Compound; Space group; Case; Theory; Remark; Result
coesite (silicon dioxide); C2/c; -; Vashishta (force field); -; lowest optical phonon at the zone centre (negative if imaginary) 69.56 cm⁻¹
Ti3Ir3GeSi2; P-6; (0001) in-plane biaxial strain of +1%; rSCAN; -; density of states within about 0.2 eV of the Fermi level 0.728 states/eV per atom
TaNb3As2P2; Pmm2; uniaxial [001] strain of +2.4%; r2SCAN+rVV10; -; density of states within about 0.2 eV of the Fermi level 0.160 states/eV per atom
WCrO4; Cmmm; uniaxial [001] strain of +1%; GGA-PBE; -; volume 10.8 Å³ per atom
BAlAsN; P3m1; -; HSE; -; calculated band gap 1.22 eV
Mn4SnSiO8; I-4m2; -; PBE+U; -; volume 11.9 Å³ per atom
KVSe2; R3m; -; rSCAN; doubtful: it includes the strain energy of another functional's geometry; formation energy -1.12 eV per atom
In5AlP4As2; Cm; -; MACE-MPA-0 (machine-learned potential); without LO-TO splitting; highest zone-center phonon 388 cm⁻¹